Simulation summary

Calculations on Y on Hf's site next to a vacancy of O in monoclinic HfO2 (space group P21/c) (in its lowest form at each charge) with HSE06 (remark: the supercell may bias an open shell's anisotropy; not checked against measurements) yield a change in formation energy at a hydrostatic volume change of -1.5% (charge 0) of 79 meV, a change in formation energy at a hydrostatic volume change of +1.5% (charge 0) of -80 meV, a change in formation energy at -2% biaxial strain in the (001) plane (charge 0) of 85 meV, a change in formation energy at +2% biaxial strain in the (001) plane (charge 0) of -136 meV, a change in formation energy at -1% strain under uniaxial stress along [100] (charge 0) of 29 meV and a change in formation energy at +1% strain under uniaxial stress along [100] (charge 0) of -33 meV. With transition-state theory on r2SCAN+rVV10, we obtain for the etch step H2O2(g) → H2O (near the surface, with no covalent bond to it) + O (on the site's own Si and its neighbour Si), with the surface's Si-Si (the named bond) parted (the first reaction of H2O2 near the Si-Si chain bond of (*Si)(*SiH)2SiF) on Si(110):H (1 H per top Si) (periodic slab with a lateral area of 1.25 nm²) (remark: this method missed its lab check on barriers; another bond may react more easily) a log10 of the rate of crossing the barrier in s⁻¹ (from the gas at 1 Torr, per free site, 25 °C) of -2.9, a log10 of the rate of crossing the barrier in s⁻¹ (from the gas at 1 Torr, per free site, 250 °C) of -0.7, a log10 of the rate of crossing the barrier in s⁻¹ (from the gas at 1 Torr, per free site, 600 °C) of 0.7, a log10 of the rate constant of crossing the barrier in s⁻¹ (from the adsorbed state, 25 °C) of 2.7, a log10 of the rate constant of crossing the barrier in s⁻¹ (from the adsorbed state, 250 °C) of 6.7 and a log10 of the rate constant of crossing the barrier in s⁻¹ (from the adsorbed state, 600 °C) of 8.8. Calculations on Ti_Al-Ge_Al in aluminum nitride (AlN) (charge -1, spin 1/2, about Cs symmetry, nucleus: N with 3 Al at 1.80 to 2.00 Å and 1 Ti at 1.88 Å, 1.88 Å from the atom with the most spin) with HSE06 yield an isotropic ¹⁴N hyperfine coupling a of -4.06 MHz, an axial ¹⁴N hyperfine coupling b (A∥ = a + 2b) of -0.41 MHz, a quadrupole coupling eQVzz/h of ¹⁴N of 1.06 MHz, a field-gradient asymmetry η of 0.35, a net spin on the atom (in its Voronoi cell) of -0.010 electrons and a net s spin on the atom (in its PAW sphere) of -0.002 electrons. With r2SCAN+rVV10, we obtain for Hf0.5Zr0.5O2:Ti (Pca2₁, Ti on 12.5% of cation sites) (in-plane lattice fixed to the polar phase's (111) plane at -2% biaxial strain, most stable orientation of this phase, one Hf14Zr14Ti4O64 special quasirandom structure) a volume per cation site of 32.13 Å³ and a mean in-plane stress (positive if tensile) of -8.0 GPa. Calculations on the removal of one surface atom as GeCl2(g) on (2×1)-reconstructed Ge(100) with OH/H-capped dimers (one of each per dimer, every OH on the same side of the row) after OH→Cl exchange of 2.3 per nm² (lateral cell area of 1.28 nm²) with rev-vdW-DF2//r2SCAN+rVV10 (remark: not checked against measurements; an upper bound) yield a removal energy (at the easiest site found, with any ligands taken from the surface) of 2.89 eV. Calculations on Ar solute atom at the Σ9 (221) symmetric tilt grain boundary about the [1-10] axis in body-centred cubic Mo (solute coverage of one atom per 0.89 nm²) with r2SCAN (remark: not checked against measurements) yield a free-surface segregation energy from a substitutional site in bulk Mo (negative if bound) (solute left where the cleavage finds it) of -7.27 eV. Calculations on (CH3)3CNH2 adsorbed on Rh(111) precovered with 1.9 (EtCp) per nm² (1.57 nm² cell) with rev-vdW-DF2 (remark: this method missed its lab check on clean surfaces; the clean surface's cell may differ in width) yield a change in adsorption energy from the clean surface (positive if weaker) of 0.28 eV. With r2SCAN, we obtain for Ti on In's site next to a vacancy of In in bixbyite In2O3 (space group Ia-3) (on the In site with 6 O neighbours at a mean 2.18 Å and the In site with 6 O neighbours at a mean 2.19 Å, net spin 2 μB at charge +2 and 1 μB at charge +1) (remark: the same atoms are lower as another defect; one charge would lose its carrier to a band; this method missed its lab check) a transition level above valence band (+2/+1) of -0.03 eV and a transition level below conduction band (+2/+1) of 1.70 eV. With transition-state theory with Eckart tunneling on r2SCAN-D4//ωB97X-D3(BJ), we obtain for the gas-phase abstraction SiH2Cl2 + GeH3 → SiH2Cl + GeH3Cl a log10 of the rate constant in cm³ molecule⁻¹ s⁻¹ (100 °C, high-pressure limit) of -24.8, a log10 of the rate constant in cm³ molecule⁻¹ s⁻¹ (200 °C, high-pressure limit) of -22.4, a log10 of the rate constant in cm³ molecule⁻¹ s⁻¹ (300 °C, high-pressure limit) of -20.8 and a log10 of the rate constant in cm³ molecule⁻¹ s⁻¹ (400 °C, high-pressure limit) of -19.6. With rev-vdW-DF2, we obtain for CH3CH2I* → CH3CHI* + H* on acac-precovered Ir(111) (3.1 acac/nm²) (1.61 nm² cell, acac: acetylacetonate) (remark: this method missed its lab check on clean surfaces' barriers; the layer rearranges into a higher form than its reference, and a lower one may exist; the layer rearranges into a lower form than its reference; the layer has a lower arrangement that the search missed; the search may have missed a lower arrangement of the layer) a reverse activation barrier from the separately adsorbed products of 1.31 eV. With r2SCAN on HSE06 geometries, we obtain for the Ni_Zr defect in monoclinic zirconia (space group P2_1/c, No. 14) (charge 0, spin 1, about C1 symmetry, nucleus: O with 1 Ni at 2.18 Å and 2 Zr at 2.25 to 2.28 Å, 2.18 Å from the atom with the most spin) (remark: a lower, rearranged state exists) a quadrupole coupling eQVzz/h of ¹⁷O of -13.8 MHz and a net spin on the atom (in its Voronoi cell) of 0.912 electrons. Calculations on Cl2 on an a-Al2O3 slab with a surface density of 7.2 F per nm² (molecular adsorbate, areal density 0.90 nm⁻²) with RPBE-D3//r2SCAN+rVV10 (remark: not checked against measurements; one small patch, and a learned potential made the glass; the surface is metastable, as it has a lower form) yield an adsorption energy (negative if bound) of -0.36 eV. Calculations on the reaction CH3C(C)CH3* → CH3C(C)CH2* + H* on Al/Ru-terminated RuAl(110) with r2SCAN+rVV10//rev-vdW-DF2 (remark: the same calculation in rev-vdW-DF2 missed its lab check; the slab's lower magnetic state isn't used) yield an activation barrier from the adsorbed reactant of 0.58 eV. With r2SCAN, we obtain for an added Zn atom in a-Ga2O3 (total charge +2, sample mean over the set of cells) (remark: a learned potential made the glass) a Bader charge of Zn (at the start of migration) of 1.33 e, a net spin moment (at the start of migration) of 0.0 μB, a distance from Zn to its nearest atom (at the start of migration) of 1.92 Å and a strain energy of the glass (at the start of migration) of 2.25 eV. Calculations on the band of the scissor of CH2 bonded to C and Ru (mixed with the antisymmetric deformation of CH3 bonded to C; 2 modes per cell) at the reacting site after the step Ru(dmbd)(CO)3 → Ru(dmbd)(CO)2* + CO (dmbd = 2,3-dimethylbutadiene) on β-Si3N4(0001) with 6.0 NH2 and 6.0 NH per nm² (1.5 nm² cell) with rev-vdW-DF2 (remark: such values missed their lab check in r2SCAN+rVV10; the product may have lower forms) yield a harmonic wavenumber (intensity-weighted mean) of 1445 cm-1. Calculations on the recoil ejection of F from the surface of fluorinated anatase TiO2(101), with 5.2 terminal F and 5.2 bridging F per nm² (outermost F coordinated to 1 Ti of the surface, kicked straight out along the normal, lateral cell area 1.16 nm², 0 K) with r2SCAN+rVV10 on r2SCAN geometries (remark: not checked against measurements) yield a frozen-atom removal energy (to take neutral F far away with every atom frozen) of 5.63 eV.